Simulation summary

With r²SCAN+U, we obtain for VMg$_{2}$O$_{5}$ [Pnnm, #58] (remark: the magnetic order is undecided) a max. atomic moment of 0.75 μ_B, a spontaneous magnetization of 0.11 T and an energy change from FM to the most stable non-FM ordering of 0.0 meV per magnetic atom.

With r2SCAN meta-GGA, we obtain for Sc2Ni6B [Fm-3m] (remark: the magnetic order is undecided) a max. atomic moment of 0.15 μ_B, a spontaneous magnetization of 0.09 T, a magnitude of the spin polarisation P at the Fermi energy of 50 % and an energy change from FM to the most stable non-FM ordering of 3 meV per magnetic atom.

With r2SCAN meta-GGA, we obtain for Co$_{2}$ThSi$_{2}$ [I4/mmm, #139] a max. atomic moment of 0.82 μ_B, a spontaneous magnetization of 0.21 T, a magnitude of the spin polarisation P at the Fermi energy of 13 % and an energy change from FM to the most stable non-FM ordering of 7 meV per magnetic atom.

With r2SCAN meta-GGA, we obtain for Al23Ge6RuO48 [Pm] (remark: the magnetic order is undecided) a max. atomic moment of 2.67 μ_B, a spontaneous magnetization of 0.07 T and an energy change from FM to the most stable non-FM ordering of 0.0 meV per magnetic atom.

With r²SCAN+U, we obtain for U$_{5}$AuRb$_{12}$Br$_{36}$ [P$\bar{1}$, #2] (remark: the magnetic order is undecided) a max. atomic moment of 1.96 μ_B, a spontaneous magnetization of 0.05 T and an energy change from FM to the most stable non-FM ordering of 0.0 meV per magnetic atom.

Calculations on Cs5Rb10Cu15SbO4(AsO4)9 [Cm] with r2SCAN meta-GGA (remark: the magnetic order is undecided) yield a max. atomic moment of 0.43 μ_B, a spontaneous magnetization of 0.02 T and an energy change from FM to the most stable non-FM ordering of 0.0 meV per magnetic atom.

With r2SCAN meta-GGA, we obtain for TiMn$_{3}$N$_{4}$ [I$\bar{4}$2m, #121] (remark: the magnetic order is undecided) a max. atomic moment of 3.33 μ_B, a spontaneous magnetization of 0.38 T, a magnitude of the spin polarisation P at the Fermi energy of 100 % and an energy change from FM to the most stable non-FM ordering of -252 meV per magnetic atom.

With r²SCAN+U, we obtain for Ca4Ni3V(P2O7)4 [P1] (remark: the magnetic order is undecided) a max. atomic moment of 2.30 μ_B, a spontaneous magnetization of 0.02 T and an energy change from FM to the most stable non-FM ordering of -2 meV per magnetic atom.

Calculations on VCr$_{2}$BO$_{6}$ [P2$_{1}$/c, #14] with r2SCAN meta-GGA yield a max. atomic moment of 2.31 μ_B, a spontaneous magnetization of 0.00 T and an energy change from FM to the most stable non-FM ordering of -37 meV per magnetic atom.

Calculations on Cu$_{3}$YGd$_{12}$O$_{24}$ [P$\bar{1}$, #2] with HSE06 hybrid DFT (remark: the magnetic order is undecided) yield a max. atomic moment of 6.87 μ_B, a spontaneous magnetization of 0.00 T and an energy change from FM to the most stable non-FM ordering of -2 meV per magnetic atom.

Calculations on ordered Sr$_{0.25}$Ca$_{0.75}$Mn$_{2}$O$_{4}$ [Pmn2$_{1}$, #31] with r²SCAN+U yield a max. atomic moment of 3.37 μ_B, a spontaneous magnetization of 0.00 T and an energy change from FM to the most stable non-FM ordering of -35 meV per magnetic atom.

Calculations on Ca$_{15}$RhO$_{32}$ [I4/mmm, #139] with r2SCAN meta-GGA yield a max. atomic moment of 2.09 μ_B, a spontaneous magnetization of 0.00 T and an energy change from FM to the most stable non-FM ordering of -1 meV per magnetic atom.

With r2SCAN meta-GGA, we obtain for ZnNi$_{2}$Co [Fm$\bar{3}$m, #225] (remark: the magnetic order is undecided) a max. atomic moment of 2.01 μ_B, a spontaneous magnetization of 0.66 T, a magnitude of the spin polarisation P at the Fermi energy of 40 % and an energy change from FM to the most stable non-FM ordering of 3.3 meV per magnetic atom.

Calculations on CaMnB$_{2}$O$_{6}$ [R$\bar{3}$, #148] with r2SCAN meta-GGA yield a max. atomic moment of 2.54 μ_B, a spontaneous magnetization of 0.00 T and an energy change from FM to the most stable non-FM ordering of -1 meV per magnetic atom.

With r2SCAN meta-GGA, we obtain for Ni2Pt [P2/m] a max. atomic moment of 1.01 μ_B, a spontaneous magnetization of 0.65 T, a magnitude of the spin polarisation P at the Fermi energy of 57 % and an energy change from FM to the most stable non-FM ordering of 10 meV per magnetic atom.

With r²SCAN+U, we obtain for TlFeB$_{2}$O$_{6}$ [R$\bar{3}$, #148] a max. atomic moment of 4.07 μ_B, a spontaneous magnetization of 0.00 T and an energy change from FM to the most stable non-FM ordering of -13 meV per magnetic atom.